{"formula": "atomic H adsorbed on Al/Cu-terminated η2-CuAl(001) (axes b < c < a)", "xc": "r2SCAN+rVV10//rev-vdW-DF2", "remark": "the same calculation in rev-vdW-DF2 missed its lab check", "ΔE_form, H₂(g) reference [eV]": -0.19}